YGdN2 in P-6m2 (at 10 GPa) was studied in DFT-PBEsol, where its magnetic moment equals 1.75 Bohr magnetons per atom.
A sheet of Bi2Al2As3Br3 was studied in optB86b-vdW (remark: doubtful), where its valence band maximum below the vacuum level equals 5.34 eV.
ScYBN3 in Imm2 was studied in PET-OMat-S (machine-learned potential) (remark: without LO-TO splitting), where its ω_max(Γ) equals 680 cm⁻¹.
Within rSCAN, PdTeSe in P3m1 (+3% biaxial strain in the (0001) plane) (remark: doubtful) is found to have a mean Fermi velocity ⟨v_F⟩ of 5.814 10⁵ m/s.